Calculated properties

Crystal & System & Theory & Remark & E$_{seg}$ of In from mid-film, negative = favorable [eV per In] \\
\hline
isolated slab of 7 cation layers cleaved from bulk α-Al$_{2}$O$_{3}$ (corundum, R$\bar{3}$c) along the (0001) plane & 1 indium in place of aluminum per 78 Å² cell, second cation layer, clean surfaces, 2×2, Miller indices from a 4.8×4.8×13.0 Å cell & LDA on r²SCAN+rVV10 geometries & the same calculation in r2SCAN+rVV10 missed its lab check & -0.112 \\